First-principles data

compound; space group; case; theory; remark; result
amorphous indium gallium zinc oxide with an atomic ratio of In:Ga:Zn = 1:1:2; -; "O atom (of a hydroxyl; neighbours In at 2.18 Å (which has 6 O), In at 2.19 Å (6 O); H at 0.970 Å; 0.97 Å from the defect) at interstitial H (charge +1; as a hydroxyl; nearest metals In at 2.7 Å, In at 2.8 Å, Zn at 2.9 Å, Zn at 2.9 Å and Ga at 3.1 Å)"; LAK ΔSCF on r2SCAN geometries; "a learned potential made the glass; without the cell's charged background, about 0.2 eV higher per unit of positive charge"; core-level O 1s binding-energy shift (relative to its element's mean in the defect-free film) 1.14 eV
amorphous In-Ga-Zn oxide (In:Ga:Zn = 2:1:3); -; "O atom (of a hydroxyl; neighbours Zn at 1.93 Å (which has 5 O), In at 2.10 Å (6 O); H at 0.973 Å; 0.97 Å from the defect) at interstitial H (charge +1; as a hydroxyl; nearest metals Zn at 2.6 Å, Ga at 2.8 Å, In at 2.8 Å, In at 2.8 Å and Ga at 2.9 Å)"; HSE06 ΔSCF on r2SCAN geometries; "a learned potential made the glass; includes a lasting rearrangement of the glass; without the cell's charged background, about 0.2 eV higher per unit of positive charge"; core-level O 1s binding-energy shift (relative to its element's mean in the defect-free film) 0.51 eV
amorphous gallium-zinc oxide (1:5 Ga:Zn); -; "O atom (neighbours Ga at 1.85 Å (which has 4 O), Ga at 1.89 Å (4 O), Zn at 2.13 Å (2 O), Zn at 2.20 Å (5 O); 3.36 Å from the defect) at an O vacancy holding one H (charge -1; as H on metal; the missing O was bonded to 1 Ga and 3 Zn; nearest metals Zn at 1.6 Å, Zn at 2.2 Å, Zn at 2.2 Å, Ga at 2.3 Å and Zn at 3.3 Å)"; HSE06 ΔSCF on r2SCAN geometries; "not checked against measurements; a learned potential made the glass; it may ionize in a larger cell; metals trap two of the electrons, and in HSE06 such forms are almost never as stable as charge +1; without the cell's charged background, about 0.2 eV higher per unit of positive charge"; core-level O 1s binding-energy shift (relative to its element's mean in the defect-free film) -0.06 eV
amorphous indium-gallium oxide (1:1 In:Ga); -; O atom (neighbours Ga at 1.91 Å (which has 4 O), Ga at 1.97 Å (5 O), In at 2.11 Å (5 O)), defect-free, quenched sample 7; LAK ΔSCF on r2SCAN geometries; "not checked against measurements; a learned potential made the glass"; core-level O 1s binding-energy shift (relative to its element's mean in the defect-free film) -0.37 eV
In₂O₃ in the amorphous phase; -; "O atom (neighbours In at 2.04 Å (which has 4 O), In at 2.10 Å (5 O), In at 2.10 Å (6 O); 2.86 Å from the defect) at an O vacancy holding one H (charge +1; as H on metal; the missing O was bonded to 4 In; nearest metals In at 2.0 Å, In at 2.3 Å, In at 2.4 Å, In at 2.8 Å and In at 4.0 Å)"; LAK ΔSCF on r2SCAN geometries; "not checked against measurements; a learned potential made the glass; without the cell's charged background, about 0.2 eV higher per unit of positive charge"; core-level O 1s binding-energy shift (relative to its element's mean in the defect-free film) -0.05 eV
bare Si0.5Ge0.5(100), with buckled dimers (p(2×2)); -; O atom (bonded to H and C) of intact adsorbed acetylacetone (enol), coverage 0.82 per nm²; HSE06 ΔSCF on r2SCAN+rVV10 geometries; "not checked against measurements; one random arrangement of the alloy"; core-level O 1s binding-energy shift (relative to O bonded to H and C in gaseous Hacac) -1.73 eV
wurtzite ZnO; P63mc; Ag on Zn's site next to In on Zn's site, charge 0, atom: O with 2 Zn at 1.94 Å, 1 In at 2.03 Å and 1 Ag at 2.37 Å, 2.0 Å from the defect; PBEsol ΔSCF on r2SCAN geometries; such values missed their lab check; core-level O 1s binding-energy shift (relative to the perfect crystal) -0.23 eV
bare Mo(110) slab; -; "O atom (in Cl3OW; bonded to W, and to Mo of the surface) of reacted WOCl4 (split into Cl3OW (on Mo) and Cl (on Mo)), coverage 0.89 per nm²"; PBEsol ΔSCF on r2SCAN+rVV10 geometries; "not checked against measurements; other products may be lower"; core-level O 1s binding-energy shift (relative to O bonded to W in gaseous WOCl4, after adding the adsorbate-free surface's work function) -3.71 eV
amorphous SiO2 on monolayer MoS2; -; "O atom (bonded to 2 Si at 1.61 Å with an angle of 137°; 5.3 Å from the defect's centre; 6.5 Å into the amorphous SiO2 from the interface) at an O vacancy (charge 0; 1.8 Å into the amorphous SiO2 from the interface) in a stack"; PBEsol ΔSCF on HSE06+D3(BJ) geometries; "atoms' shifts narrowly missed their lab check; one small model of the interface"; "core-level O 1s binding-energy shift (relative to the mean line inside the amorphous SiO2 without the defect) 0.05 eV; initial-state part of the O 1s shift (relative to the mean line inside the amorphous SiO2 without the defect) 0.03 eV; final-state (screening) part of the O 1s shift (relative to the mean line inside the amorphous SiO2 without the defect) 0.02 eV"
amorphous HfO2 on amorphous SiO2; -; "O atom (bonded to 3 Hf at 2.04 to 2.11 Å; 3.1 Å from the defect's centre; 2.1 Å into the amorphous HfO2 from the interface) at interstitial H (charge -1; 5.2 Å into the amorphous HfO2 from the interface) in a stack"; r2SCAN ΔSCF on HSE06 geometries; "atoms' shifts narrowly missed their lab check; one small model of the interface; includes a wider rearrangement of the stack"; core-level O 1s binding-energy shift (relative to the mean line inside the amorphous HfO2 without the defect) -0.26 eV
h-BN; P63/mmc; O on N's site next to O on N's site, at the measured lattice, charge 0, atom: O with 2 B at 1.36 to 1.40 Å, part of the defect; HSE06 ΔSCF on r2SCAN geometries; such values missed their lab check; core-level O 1s binding-energy shift (relative to O on N's site at charge +1) -4.27 eV
quartz-type GeO₂; -; v_Ge-v_O associate, charge -2, atom: O with 1 Ge at 1.68 Å, 2.0 Å from the defect; PBEsol ΔSCF on r2SCAN geometries; "such values missed their lab check; an unsure alignment"; core-level O 1s binding-energy shift (relative to the perfect crystal) -3.59 eV
Ti₃AlC(001)/m-HfO₂(001)/Ti₃AlC(001) MIM structure; -; "O atom (bonded to 1 Al at 2.01 Å, 1 Ti at 2.03 Å and 2 Hf at 2.09 to 2.12 Å; 2.4 Å from the defect's centre; 1.5 Å into the monoclinic HfO2(001) from the electrode's outer plane) at interstitial H (1.8 Å into the monoclinic HfO2(001) from the electrode's outer plane) in a stack"; r2SCAN ΔSCF; "atoms' shifts narrowly missed their lab check; one small model of the interface; the stack's own moments are left out; the shift's zero is unsure by a few tenths of an eV"; core-level O 1s binding-energy shift (relative to the mean line 3 to 5.5 Å from the metal in the monoclinic HfO2(001) without the defect) -0.44 eV
α-cristobalite SiO2(101) with 4.9 single silanols per nm²; -; "O atom (in C3H9O4Si; bonded to C and Si; accepting an H bond from O) of the adsorbed product of the step O-SiHMe(OEt)* + O3 → O-SiMe(OEt)(OOOH)* (earlier: SiHMe(OEt)2 binds at O-H and loses OEt as EtOH), coverage 0.61 per nm²"; r2SCAN ΔSCF on r2SCAN+rVV10 geometries; "not checked against measurements; the product may have lower forms"; "core-level O 1s binding-energy shift (relative to O bonded to C and Si in gaseous SiHMe(OEt)2) 0.63 eV; initial-state part of the O 1s shift (relative to O bonded to C and Si in gaseous SiHMe(OEt)2) 1.40 eV; final-state (screening) part of the O 1s shift (relative to O bonded to C and Si in gaseous SiHMe(OEt)2) -0.77 eV"
amorphous indium gallium zinc oxide with an atomic ratio of In:Ga:Zn = 2:1:1; -; "O atom (of a hydroxyl; neighbours In at 2.12 Å (which has 6 O), In at 2.12 Å (6 O); H at 0.966 Å; 0.97 Å from the defect) at interstitial H (charge +1; as a hydroxyl; nearest metals In at 2.5 Å, In at 2.5 Å, Ga at 2.5 Å, Ga at 2.5 Å and In at 2.9 Å)"; r2SCAN ΔSCF; "a learned potential made the glass; without the cell's charged background, about 0.2 eV higher per unit of positive charge"; core-level O 1s binding-energy shift (relative to its element's mean in the defect-free film) 1.69 eV
amorphous indium-gallium oxide (1:2 In:Ga); -; "O atom (neighbours Ga at 2.02 Å (which has 5 O), Ga at 2.04 Å (5 O), In at 2.17 Å (5 O), In at 2.24 Å (5 O); 2.66 Å from the defect) at an O vacancy holding one H (charge -1; as H on metal; the missing O was bonded to 3 In and 1 Ga; nearest metals Ga at 1.8 Å, In at 2.2 Å, In at 2.4 Å, In at 2.7 Å and Ga at 2.8 Å)"; r2SCAN ΔSCF; "not checked against measurements; a learned potential made the glass; metals trap two of the electrons, and in HSE06 such forms are almost never as stable as charge +1; includes a lasting rearrangement of the glass; without the cell's charged background, about 0.2 eV higher per unit of positive charge"; core-level O 1s binding-energy shift (relative to its element's mean in the defect-free film) 0.43 eV
a-SiO₂/a-InGaZnO₄ stack; -; "O atom (bonded to 1 Zn at 1.98 Å and 2 In at 2.01 to 2.03 Å; 3.0 Å from the defect's centre; 1.0 Å into the amorphous InGaZnO4 from the interface) at an O vacancy (charge 0; 2.2 Å into the amorphous InGaZnO4 from the interface) in a stack"; HSE06 ΔSCF; "atoms' shifts narrowly missed their lab check; one small model of the interface"; core-level O 1s binding-energy shift (relative to the mean line inside the amorphous InGaZnO4 without the defect) -0.07 eV
hydroxylated hexagonal La₂O₃(0001) with a surface OH concentration of 10.0 × 10¹⁴ cm⁻²; -; "O atom (bonded to H and C, and to La of the surface; donating an H bond to O) of intact adsorbed hexafluoroacetylacetone (enol), coverage 0.83 per nm²"; HSE06 ΔSCF on r2SCAN+rVV10 geometries; "not checked against measurements; one of several forms of this termination; the surface is metastable, as it has a lower form; a bond of the surface opens; a little less sure, as it converged slowly"; core-level O 1s binding-energy shift (relative to O bonded to H and C in gaseous Hhfac) -4.17 eV
m-phase HfO₂(001) film between TiN(111) contacts; -; "O atom (bonded to 3 Hf at 2.01 to 2.12 Å; 2.4 Å from the defect's centre; 3.2 Å into the monoclinic HfO2(001) from the electrode's outer plane) at interstitial H (0.9 Å outside the electrode's outer plane) in a stack"; PBEsol ΔSCF on r2SCAN geometries; "atoms' shifts narrowly missed their lab check; one small model of the interface"; "core-level O 1s binding-energy shift (relative to the same atom without the defect) -0.02 eV; initial-state part of the O 1s shift (relative to the same atom without the defect) -0.02 eV; final-state (screening) part of the O 1s shift (relative to the same atom without the defect) 0.00 eV"
a-HfO₂/a-In₃GaZn₂O₈ stack; -; "O atom (bonded to 3 In at 2.17 to 2.42 Å and 1 Hf at 2.21 Å; 5.0 Å from the defect's centre; 1.1 Å into the amorphous In3GaZn2O8 from the interface) at an O vacancy (charge 0; 0.1 Å into the amorphous HfO2 from the interface) in a stack"; r2SCAN ΔSCF on HSE06 geometries; "atoms' shifts narrowly missed their lab check; one small model of the interface"; core-level O 1s binding-energy shift (relative to the same atom without the defect) 0.03 eV
amorphous gallium-zinc oxide (1:2 Ga:Zn); -; "O atom (neighbours Zn at 1.93 Å (which has 4 O), Zn at 1.98 Å (4 O), Zn at 2.05 Å (5 O), Zn at 2.15 Å (4 O); 2.5 Å from the defect) at interstitial H (charge -1; as H on metal; nearest metals Zn at 1.6 Å, Zn at 1.7 Å, Zn at 2.0 Å, Zn at 2.7 Å and Zn at 3.4 Å)"; LAK ΔSCF on r2SCAN geometries; "not checked against measurements; a learned potential made the glass; usually not the lowest form at this charge; without the cell's charged background, about 0.2 eV higher per unit of positive charge"; core-level O 1s binding-energy shift (relative to its element's mean in the defect-free film) -1.31 eV
polar-oriented GaN with SiO₂ overlayers; -; "O atom (bonded to 1 Si at 1.60 Å and 1 Ga at 1.82 Å with an angle of 126°; 2.5 Å from the defect's centre; 0.9 Å into the amorphous SiO2 from the interface at the Ga face (0001) of GaN) at a Ga dangling bond (backed by three N) with added OH (charge 0; 0.4 Å into the amorphous SiO2 from the interface at the Ga face (0001) of GaN) in a stack"; PBEsol ΔSCF on HSE06 geometries; "atoms' shifts narrowly missed their lab check; one small model of the interface"; "core-level O 1s binding-energy shift (relative to the same atom without the defect) -0.54 eV; initial-state part of the O 1s shift (relative to the same atom without the defect) -0.86 eV; final-state (screening) part of the O 1s shift (relative to the same atom without the defect) 0.32 eV"
amorphous gallium-zinc oxide (1:1 Ga:Zn); -; O atom (neighbours Ga at 1.83 Å (which has 4 O), Ga at 1.88 Å (4 O), Zn at 1.97 Å (5 O)), defect-free, quenched sample 7; r2SCAN ΔSCF; "not checked against measurements; a learned potential made the glass"; core-level O 1s binding-energy shift (relative to its element's mean in the defect-free film) 0.30 eV
a-HfO₂/a-InGa₃Zn₂O₈ stack; -; "O atom (bonded to 3 Hf at 2.01 to 2.17 Å; 3.9 Å from the defect's centre; 3.0 Å into the amorphous HfO2 from the interface) at an O vacancy with added 2 F (charge 0; 0.3 Å into the amorphous HfO2 from the interface) in a stack"; HSE06 ΔSCF; "atoms' shifts narrowly missed their lab check; one small model of the interface"; core-level O 1s binding-energy shift (relative to the same atom without the defect) -0.59 eV